DFT results

- Pd2AuCuSn4, (10-10) film, about 11 Å thick, with Pb for the outermost Sn: HISS+SOC density of states within about 0.2 eV of the Fermi energy 0.395 states/eV per atom